Calculated properties

| Crystal | Space group | Case | Theory | Remark | Result |
|---|---|---|---|---|---|
| Fe2Co3Ga | P4/mmm | ε_biax = +3% in the (100) plane, all other strains zero | GGA-PBEsol | - | average nearest-neighbor distance ⟨dNN⟩ 2.467 Å; distance from gallium to the closest atom in its first coordination shell 2.534 Å; longest Ga bond length in the first coordination shell 2.534 Å |
| GeSb2Se4 | - | isolated sheet, uniaxially strained in-plane by -1%, normal to a shortest lattice vector | rev-vdW-DF2 | - | average nearest-neighbor distance ⟨dNN⟩ 2.775 Å; vertical height h between the lowest and highest atoms 10.56 Å; distance from selenium to the closest atom in its first coordination shell 2.623 Å; longest Se bond length in the first coordination shell 2.997 Å; in-plane transverse strain 0.312 % |
| Ta2PdS6 | - | isolated sheet, biaxial in-plane strain ε = +1.5% | GGA-PBEsol | - | average nearest-neighbor distance ⟨dNN⟩ 2.400 Å; vertical height h between the lowest and highest atoms 3.591 Å; distance from sulfur to the closest atom in its first coordination shell 2.331 Å; longest S bond length in the first coordination shell 2.598 Å |
| TiTaNb5Ru7 | Amm2 | +2% [100] uniaxial strain, lateral dimensions fixed | GGA-PBE | - | average nearest-neighbor distance ⟨dNN⟩ 2.678 Å; distance from ruthenium to the closest atom in its first coordination shell 2.585 Å; longest Ru bond length in the first coordination shell 3.141 Å |
| AgNiAu2 | Pmm2 | pressurized to 16 GPa | r²SCAN | doubtful: two programs disagree under PBEsol | average nearest-neighbor distance ⟨dNN⟩ 2.709 Å |
| Sb4S3Se3 | - | isolated sheet, biaxial in-plane strain ε = -1% | GGA-PBE | - | average nearest-neighbor distance ⟨dNN⟩ 2.585 Å; vertical height h between the lowest and highest atoms 6.766 Å; distance from antimony to the closest atom in its first coordination shell 2.495 Å |
| InAuSb2 | R3m | on the lattice of InGaSb2 | GGA-PBE | - | average nearest-neighbor distance ⟨dNN⟩ 2.751 Å; ⟨dNN⟩ (Au site, 4-fold coordination) 2.722 Å |
| Sr2MnVO6 | P4/mmm | at the lattice parameters of Ca2MnVO6 | GGA-PBE | - | average nearest-neighbor distance ⟨dNN⟩ 2.037 Å; ⟨dNN⟩ (Sr site, 12-fold coordination) 2.681 Å |
| WRu4Ir | Amm2 | -3.6% [100] uniaxial strain, lateral dimensions fixed | GGA-PBEsol | - | average nearest-neighbor distance ⟨dNN⟩ 2.597 Å; distance from tungsten to the closest atom in its first coordination shell 2.590 Å; longest W bond length in the first coordination shell 2.763 Å |
| Ge3C | P3m1 | ε_biax = +2.4% in the (10-10) plane, all other strains zero | GGA-PBEsol | - | average nearest-neighbor distance ⟨dNN⟩ 2.163 Å; distance from carbon to the closest atom in its first coordination shell 2.009 Å; longest C bond length in the first coordination shell 2.206 Å |
| La2RuAlO6 | I4/m | +2.4% [001] uniaxial strain, lateral dimensions fixed | GGA-PBE | - | average nearest-neighbor distance ⟨dNN⟩ 2.057 Å; distance from lanthanum to the closest atom in its first coordination shell 2.521 Å; longest La bond length in the first coordination shell 2.745 Å |
| ZrPtSe3Te | - | isolated sheet, biaxial in-plane strain ε = +1% | GGA-PBEsol | - | average nearest-neighbor distance ⟨dNN⟩ 2.571 Å; vertical height h between the lowest and highest atoms 3.471 Å; distance from platinum to the closest atom in its first coordination shell 2.522 Å; longest Pt bond length in the first coordination shell 2.673 Å |
| PbGe7 | Pmm2 | +1.5% shear strain between [100] and [010] | r²SCAN | - | average nearest-neighbor distance ⟨dNN⟩ 2.493 Å; distance from germanium to the closest atom in its first coordination shell 2.447 Å; longest Ge bond length in the first coordination shell 2.691 Å |
| Al3GaP4 | P-43m | +1.5% uniaxial strain along [001], other dimensions held | GGA-PBEsol | - | average nearest-neighbor distance ⟨dNN⟩ 2.377 Å; distance from aluminum to the closest atom in its first coordination shell 2.377 Å; longest Al bond length in the first coordination shell 2.378 Å |
| YLuF6 | P2/m | - | GGA-PBEsol | doubtful | average nearest-neighbor distance ⟨dNN⟩ 2.214 Å |
| Si6C5Ge | Cm | shear strain of +4.5% between the [100] and [010] directions | GGA-PBE | - | average nearest-neighbor distance ⟨dNN⟩ 1.930 Å; distance from silicon to the closest atom in its first coordination shell 1.859 Å; longest Si bond length in the first coordination shell 2.030 Å |
| SnGeSi2O8 | Pmmm | +2.25% shear strain between [100] and [001] | GGA-PBE | - | average nearest-neighbor distance ⟨dNN⟩ 1.841 Å; distance from silicon to the closest atom in its first coordination shell 1.759 Å; longest Si bond length in the first coordination shell 1.969 Å |
| Ru2N | R-3m | shear strain of +5.4% between the [0001] and [1-100] directions | r²SCAN | - | average nearest-neighbor distance ⟨dNN⟩ 2.073 Å; distance from ruthenium to the closest atom in its first coordination shell 2.073 Å; longest Ru bond length in the first coordination shell 2.147 Å |
| TiMoCoAl5 | P4/mmm | +1.5% [100] uniaxial strain, lateral dimensions fixed | GGA-PBE | - | average nearest-neighbor distance ⟨dNN⟩ 2.668 Å; distance from molybdenum to the closest atom in its first coordination shell 2.668 Å; longest Mo bond length in the first coordination shell 2.881 Å |
| NaLaZr2O6 | I-42m | at the lattice parameters of NaLaRu2O6 | GGA-PBE | - | average nearest-neighbor distance ⟨dNN⟩ 2.088 Å; ⟨dNN⟩ (Zr site, 6-fold coordination) 2.018 Å |
| Li3Pb | Fm-3m | at the lattice parameters of Li3Ge | GGA-PBEsol | doubtful | average nearest-neighbor distance ⟨dNN⟩ 2.667 Å; ⟨dNN⟩ (Pb site, 8-fold coordination) 2.667 Å |
| ZrTiTe4 | - | isolated sheet, biaxial in-plane strain ε = +0.75% | GGA-PBEsol | - | average nearest-neighbor distance ⟨dNN⟩ 2.787 Å; vertical height h between the lowest and highest atoms 3.594 Å; distance from tellurium to the closest atom in its first coordination shell 2.772 Å; longest Te bond length in the first coordination shell 2.863 Å |
| RbO3Cl | R3m | +1.6% uniaxial strain along [1-100], other dimensions held | GGA-PBE | - | average nearest-neighbor distance ⟨dNN⟩ 1.821 Å; distance from rubidium to the closest atom in its first coordination shell 3.064 Å; longest Rb bond length in the first coordination shell 3.221 Å |
| Ba2BiSbO6 | P4/mmm | shear strain of +3.6% between the [001] and [110] directions | GGA-PBEsol | - | average nearest-neighbor distance ⟨dNN⟩ 2.272 Å; distance from bismuth to the closest atom in its first coordination shell 2.149 Å; longest Bi bond length in the first coordination shell 2.275 Å |
| Pb5Sn5S6Te4 | Cm | ε_biax = +2.4% in the (100) plane, all other strains zero | GGA-PBEsol | - | average nearest-neighbor distance ⟨dNN⟩ 2.884 Å; distance from tellurium to the closest atom in its first coordination shell 3.043 Å; longest Te bond length in the first coordination shell 3.442 Å |
| MgCdZn2O4 | Pm | shear strain of +1.5% between the [100] and [010] directions | r²SCAN | - | average nearest-neighbor distance ⟨dNN⟩ 1.993 Å; distance from magnesium to the closest atom in its first coordination shell 1.976 Å; longest Mg bond length in the first coordination shell 2.007 Å |
| β-Ag8SnSe6 | - | shear strain of +1.8% between the [010] and [001] directions | GGA-PBE | - | average nearest-neighbor distance ⟨dNN⟩ 2.607 Å; distance from silver to the closest atom in its first coordination shell 2.557 Å; longest Ag bond length in the first coordination shell 3.587 Å |
| Pt2AuSn | Fm-3m | on the lattice of Ni2AuSn | GGA-PBE | - | average nearest-neighbor distance ⟨dNN⟩ 2.688 Å; ⟨dNN⟩ (Pt site, 8-fold coordination) 2.688 Å |
| AuInCr4Se8 | F-43m | on the lattice of AuInCr4S8 | GGA-PBEsol | - | average nearest-neighbor distance ⟨dNN⟩ 2.391 Å; ⟨dNN⟩ (Se site, 4-fold coordination) 2.399 Å |
| BaPb3 | R-3m | +2% uniaxial strain along [0001], other dimensions held | LDA | - | average nearest-neighbor distance ⟨dNN⟩ 3.348 Å; distance from barium to the closest atom in its first coordination shell 3.594 Å; longest Ba bond length in the first coordination shell 3.659 Å |
| Sr2SiCO6 | R32 | on the lattice of Ca2SiCO6 | GGA-PBE | - | average nearest-neighbor distance ⟨dNN⟩ 1.617 Å; ⟨dNN⟩ (Sr site, 6-fold coordination) 2.405 Å |
| SnGe3O8 | Immm | +2.4% uniaxial strain along [010], other dimensions held | GGA-PBEsol | - | average nearest-neighbor distance ⟨dNN⟩ 1.912 Å; distance from oxygen to the closest atom in its first coordination shell 1.892 Å; longest O bond length in the first coordination shell 2.043 Å |